First-principles data

Calculations on an isolated sheet of HfTiS2Se2 (P2/m, monoclinic) (1 layer) with PBE+D3(BJ) yield a cleavage energy of 0.47 J/m².
Calculations on a neutral O-site vacancy (V_{O}) in rutile titanium dioxide (P4_2/mnm, tetragonal) (under -1% of biaxial strain in the (001) plane, 48-atom cell, O-rich) with MACE-MPA-0 (machine-learned potential) yield a defect formation energy of 3.99 eV.
Calculations on half-Heusler MgCuSn(1 1 0) surface (8.8 Å film) with PET-MAD-S 1.6 (machine-learned potential) yield a surface energy of 1.06 J/m².
Calculations on WMoSTe3 (C2/m, monoclinic) with r²SCAN (remark: doubtful: it includes the strain energy of another functional's geometry) yield an energy of formation of -0.34 eV per atom.
With GGA-PBE, we obtain for La9Pd5Pt (P1, triclinic) (remark: doubtful: it includes the strain energy of another functional's geometry) an energy of formation of -0.67 eV per atom.
With PBE+D3, we obtain for Cl replacing Te (Cl_{Te}) (site 2 of 6) in BiSb2Te3 (P3m1, trigonal) (1 in 18) (remark: doubtful: it includes the strain energy of another functional's geometry) a substitution energy of -0.48 eV.
Calculations on BN (boron nitride) (F-43m, cubic) with r²SCAN (remark: doubtful: it includes the strain energy of another functional's geometry) yield an energy of formation of -1.36 eV per atom. Measurements on BN (F-43m) find a formation enthalpy of -266.8 kJ/mol (cubic (c-BN), 298 K, fluorine combustion calorimetry).
With GGA-PBE, we obtain for the (001) surface of orthorhombic SrSnO3 (Pnma) (8.7 Å film) an electron affinity of 4.64 eV.
Calculations on Y2Sc3N5 (C2/m, monoclinic) with GGA-PBEsol yield a lattice constant a of 10.85 Å, a lattice constant b of 3.280 Å and a lattice constant c of 8.044 Å.
Calculations on a neutral Hf-site vacancy (V_{Hf}) in ordered Hf0.5Ti0.5O2 (P2_12_12, orthorhombic) (24-atom cell, from the pure elements) with GGA-PBEsol yield a defect formation energy of 16.96 eV.
With PET-OMat-S (machine-learned potential), we obtain for Hf2GeSi3 (C2) an energy of formation of -0.45 eV per atom.
With r2SCAN+rVV10, we obtain for layered LiTiO2 (R-3m, rhombohedral) a density of states within about 0.4 eV of the Fermi level of 0.397 states/eV per atom.